Task: estimate the HSE06 hybrid DFT result for the point defect Al_Si in SrY₂Si₃O₁₀ in No. 2 (Wyckoff site 2i, x = 0.17, y = 0.86, z = 0.33) (remark: further charges may be stable).
Answer: transition level above valence band (0/-1) 0.71 eV and transition level below conduction band (0/-1) 6.11 eV

Q: What does HSE06 hybrid DFT give for the point defect Caᵢ in ordered CaSe₀.₂S₀.₈ in No. 12 (remark: further charges may be stable)?
A: The transition level above valence band (+2/+1) is 3.04 eV, the transition level below conduction band (+2/+1) is 0.19 eV, the transition level above valence band (+1/0) is 3.18 eV and the transition level below conduction band (+1/0) is 0.05 eV.